[r2SCAN] CsLaCrO4 [#129]: largest local magnetic moment (spin contribution) = 2.070 Bohr magnetons
[PBE+D3(BJ)] Ga3Se2S [#8]: density = 4.714 g cm⁻³, nearest-neighbor distance averaged over all atoms = 2.405 Å, unit-cell parameter a = 15.85 Å, unit-cell parameter b = 3.713 Å, c lattice constant = 11.68 Å, β (conventional cell) = 125.1 °
[HSE06@PBE] NaInS2 [#166], +3% (0001) biaxial strain: calculated Eg = 2.74 eV [observed: unstrained NaInS2 (R-3m): band gap 2.3 eV]
[PBEsol] L12 TiZn3: lowest optical phonon frequency at Γ (imaginary shown as negative) = 146.6 cm-1